Simulation summary

r2SCAN+rVV10 shifted to the HSE06 gap run on C6H7N2NaO6 (P-1) finished: RI (long-wavelength limit) = 1.65, optical permittivity ε_opt = 2.73, real refractive index (589 nm) = 1.68, birefringence Δn at long wavelengths = 0.266, birefringence at 589 nm = 0.294, Vd = 30
r2SCAN+rVV10 shifted to the HSE06 gap run on AgAuGa2Se4 (I-4) finished: RI (long-wavelength limit) = 2.96, optical permittivity ε_opt = 8.77, real refractive index (589 nm) = 3.17, birefringence Δn at long wavelengths = 0.020, birefringence at 589 nm = 0.178, photon energy at which the direct absorption coefficient reaches 1 μm⁻¹ = 0.91 eV
r2SCAN+rVV10 shifted to the HSE06 gap run on C4H2ClN3O2 (Pna21) finished: RI (long-wavelength limit) = 1.82, optical permittivity ε_opt = 3.32, real refractive index (589 nm) = 1.88, birefringence Δn at long wavelengths = 0.347, birefringence at 589 nm = 0.399, Vd = 20
r2SCAN shifted to the HSE06 gap run on CsCr3S3 (P63/m) finished: RI (long-wavelength limit) = 2.56, optical permittivity ε_opt = 6.54, real refractive index (589 nm) = 3.20, birefringence Δn at long wavelengths = 0.398, birefringence at 589 nm = 1.689, photon energy at which the direct absorption coefficient reaches 1 μm⁻¹ = 1.88 eV
r2SCAN+U shifted to the HSE06 gap run on Y2FeAlO6 (P21/c) finished: RI (long-wavelength limit) = 2.02, optical permittivity ε_opt = 4.09, real refractive index (589 nm) = 2.07, birefringence Δn at long wavelengths = 0.031, birefringence at 589 nm = 0.035, Vd = 29
r2SCAN+rVV10 shifted to the HSE06 gap run on KCaPmBr6 (P-31c) finished: RI (long-wavelength limit) = 1.75, optical permittivity ε_opt = 3.05, real refractive index (589 nm) = 1.78, birefringence Δn at long wavelengths = 0.013, birefringence at 589 nm = 0.014, Vd = 31
r2SCAN shifted to the HSE06 gap run on Ba2CaO2Cl2 (I4/mmm) finished: RI (long-wavelength limit) = 1.82, optical permittivity ε_opt = 3.31, real refractive index (589 nm) = 1.85, birefringence Δn at long wavelengths = 0.017, birefringence at 589 nm = 0.020, Vd = 41
r2SCAN shifted to the HSE06 gap run on Cs3RuF7 (P4/mbm) finished: RI (long-wavelength limit) = 1.56, optical permittivity ε_opt = 2.45, real refractive index (589 nm) = 1.58, birefringence Δn at long wavelengths = 0.007, birefringence at 589 nm = 0.007, photon energy at which the direct absorption coefficient reaches 1 μm⁻¹ = 6.08 eV
r2SCAN shifted to the HSE06 gap run on Na2Cu2Si4O11 (P-1) finished: RI (long-wavelength limit) = 1.54, optical permittivity ε_opt = 2.37, real refractive index (589 nm) = 1.56, birefringence Δn at long wavelengths = 0.072, birefringence at 589 nm = 0.082, Vd = 47
r2SCAN shifted to the HSE06 gap run on CeAc2N3 (Cmc21) finished: RI (long-wavelength limit) = 2.83, optical permittivity ε_opt = 8.01, real refractive index (589 nm) = 2.03, birefringence Δn at long wavelengths = 0.011, birefringence at 589 nm = 0.107, photon energy at which the direct absorption coefficient reaches 1 μm⁻¹ = 1.19 eV
r2SCAN shifted to the HSE06 gap run on CaMnOS (P63mc) finished: RI (long-wavelength limit) = 2.13, optical permittivity ε_opt = 4.52, real refractive index (589 nm) = 2.21, birefringence Δn at long wavelengths = 0.127, birefringence at 589 nm = 0.166, Vd = 17
r2SCAN+rVV10 shifted to the HSE06 gap run on C14H11FN2OS (P-1) finished: RI (long-wavelength limit) = 1.81, optical permittivity ε_opt = 3.29, real refractive index (589 nm) = 1.88, birefringence Δn at long wavelengths = 0.375, birefringence at 589 nm = 0.437, Vd = 16
r2SCAN+rVV10 shifted to the HSE06 gap run on C15H20N2O3 (Cc) finished: RI (long-wavelength limit) = 1.74, optical permittivity ε_opt = 3.02, real refractive index (589 nm) = 1.78, birefringence Δn at long wavelengths = 0.387, birefringence at 589 nm = 0.446, Vd = 22
r2SCAN+rVV10 shifted to the HSE06 gap run on K2PbBr4 (Cmmm) finished: RI (long-wavelength limit) = 1.80, optical permittivity ε_opt = 3.23, real refractive index (589 nm) = 1.85, birefringence Δn at long wavelengths = 0.044, birefringence at 589 nm = 0.052, Vd = 20
r2SCAN shifted to the HSE06 gap run on Ba2Ti4O9F2 (C2/m) finished: RI (long-wavelength limit) = 2.10, optical permittivity ε_opt = 4.39, real refractive index (589 nm) = 2.16, birefringence Δn at long wavelengths = 0.071, birefringence at 589 nm = 0.080, Vd = 24
r2SCAN shifted to the HSE06 gap run on KNbS2 (P63/mmc) finished: RI (long-wavelength limit) = 3.18, optical permittivity ε_opt = 10.1, real refractive index (589 nm) = 4.09, birefringence Δn at long wavelengths = 0.827, birefringence at 589 nm = 1.365, photon energy at which the direct absorption coefficient reaches 1 μm⁻¹ = 1.60 eV
r2SCAN shifted to the HSE06 gap run on Sr2YAsO6 (R-3) finished: RI (long-wavelength limit) = 1.89, optical permittivity ε_opt = 3.56, real refractive index (589 nm) = 1.91, birefringence Δn at long wavelengths = 0.012, birefringence at 589 nm = 0.013, Vd = 52
r2SCAN+rVV10 shifted to the HSE06 gap run on C8H14MgN4O8 (P21/c) finished: RI (long-wavelength limit) = 1.69, optical permittivity ε_opt = 2.86, real refractive index (589 nm) = 1.73, birefringence Δn at long wavelengths = 0.400, birefringence at 589 nm = 0.443, Vd = 28
r2SCAN+rVV10 shifted to the HSE06 gap run on ScPSe2S2 (P-1) finished: RI (long-wavelength limit) = 2.52, optical permittivity ε_opt = 6.36, real refractive index (589 nm) = 2.71, birefringence Δn at long wavelengths = 0.272, birefringence at 589 nm = 0.366, photon energy at which the direct absorption coefficient reaches 1 μm⁻¹ = 2.52 eV
r2SCAN+rVV10 shifted to the HSE06 gap run on Cs2IrOCl5 (Cmcm) finished: RI (long-wavelength limit) = 1.90, optical permittivity ε_opt = 3.59, real refractive index (589 nm) = 1.96, birefringence Δn at long wavelengths = 0.066, birefringence at 589 nm = 0.099, Vd = 15
r2SCAN shifted to the HSE06 gap run on Fr2RbNbF6 (Fm-3m) finished: RI (long-wavelength limit) = 1.55, optical permittivity ε_opt = 2.40, real refractive index (589 nm) = 1.56, photon energy at which the direct absorption coefficient reaches 1 μm⁻¹ = 4.05 eV, calculated absorption edge offset above Eg = 1.87 eV, photon energy at which the direct absorption coefficient reaches 10 μm⁻¹ = 8.59 eV
r2SCAN shifted to the HSE06 gap run on In4GeS4 (Pa-3) finished: RI (long-wavelength limit) = 2.69, optical permittivity ε_opt = 7.24, real refractive index (589 nm) = 3.09, photon energy at which the direct absorption coefficient reaches 1 μm⁻¹ = 2.04 eV, calculated absorption edge offset above Eg = 0.02 eV, photon energy at which the direct absorption coefficient reaches 10 μm⁻¹ = 2.99 eV
r2SCAN shifted to the HSE06 gap run on Cu2RhTeO6 (P-1) finished: RI (long-wavelength limit) = 2.64, optical permittivity ε_opt = 6.96, real refractive index (589 nm) = 2.42, birefringence Δn at long wavelengths = 0.519, birefringence at 589 nm = 0.549, photon energy at which the direct absorption coefficient reaches 1 μm⁻¹ = 1.48 eV
r2SCAN+rVV10 shifted to the HSE06 gap run on TlReO2F4 (P-421m) finished: RI (long-wavelength limit) = 1.82, optical permittivity ε_opt = 3.31, real refractive index (589 nm) = 1.87, birefringence Δn at long wavelengths = 0.032, birefringence at 589 nm = 0.039, Vd = 24
r2SCAN+rVV10 shifted to the HSE06 gap run on Rb2Yb2BiP (P4mm) finished: RI (long-wavelength limit) = 2.69, optical permittivity ε_opt = 7.24, real refractive index (589 nm) = 2.55, birefringence Δn at long wavelengths = 0.100, birefringence at 589 nm = 0.155, photon energy at which the direct absorption coefficient reaches 1 μm⁻¹ = 1.39 eV
r2SCAN shifted to the HSE06 gap run on Rb4CdV5O15Cl (P4) finished: RI (long-wavelength limit) = 1.86, optical permittivity ε_opt = 3.47, real refractive index (589 nm) = 1.92, birefringence Δn at long wavelengths = 0.015, birefringence at 589 nm = 0.003, Vd = 20
r2SCAN shifted to the HSE06 gap run on La3MoN5 (I4/mcm) finished: RI (long-wavelength limit) = 2.91, optical permittivity ε_opt = 8.46, real refractive index (589 nm) = 3.30, birefringence Δn at long wavelengths = 0.096, birefringence at 589 nm = 0.248, photon energy at which the direct absorption coefficient reaches 1 μm⁻¹ = 2.13 eV
r2SCAN+U shifted to the HSE06 gap run on MgV3O(PO4)3 (P21/m) finished: RI (long-wavelength limit) = 1.77, optical permittivity ε_opt = 3.14, real refractive index (589 nm) = 1.81, birefringence Δn at long wavelengths = 0.056, birefringence at 589 nm = 0.070, photon energy at which the direct absorption coefficient reaches 1 μm⁻¹ = 3.38 eV
r2SCAN shifted to the HSE06 gap run on MoN2 (molybdenum dinitride) (P-6m2) finished: RI (long-wavelength limit) = 3.71, optical permittivity ε_opt = 13.8, real refractive index (589 nm) = 4.30, birefringence Δn at long wavelengths = 0.171, birefringence at 589 nm = 0.484, photon energy at which the direct absorption coefficient reaches 1 μm⁻¹ = 1.86 eV
r2SCAN shifted to the HSE06 gap run on CaY4Si3O13 (P63) finished: RI (long-wavelength limit) = 1.80, optical permittivity ε_opt = 3.25, real refractive index (589 nm) = 1.82, birefringence Δn at long wavelengths = 0.005, birefringence at 589 nm = 0.005, Vd = 57 [experimental value: CaY4Si3O13 (P63/m): refractive index = 1.831 (single crystal, in the basal plane, 300 K, Nd-doped)]
r2SCAN shifted to the HSE06 gap run on Ba2LaTaO6 (C2/m) finished: RI (long-wavelength limit) = 2.02, optical permittivity ε_opt = 4.06, real refractive index (589 nm) = 2.06, birefringence Δn at long wavelengths = 0.019, birefringence at 589 nm = 0.021, Vd = 36
r2SCAN shifted to the HSE06 gap run on NaBaBiZrO6 (F-43m) finished: RI (long-wavelength limit) = 2.03, optical permittivity ε_opt = 4.14, real refractive index (589 nm) = 2.10, Vd = 23, photon energy at which the direct absorption coefficient reaches 1 μm⁻¹ = 3.97 eV, calculated absorption edge offset above Eg = 0.95 eV